NiMnAs$_2$O$_6$ (#160) | rSCAN (remark: doubtful: it includes the strain energy of another functional's geometry) | formation energy: -1.40 eV/atom
Sn$_2$Zn$_2$GeO$_8$ (#12) | MACE-MPA-0 (machine-learned potential) | formation energy: -1.64 eV/atom
ScYN$_2$ (#156) | SevenNet-0 (machine-learned potential) | formation energy: -1.80 eV/atom
SrZn2Sb2 (P-3m1) | DFT-PBE | formation energy: -0.48 eV/atom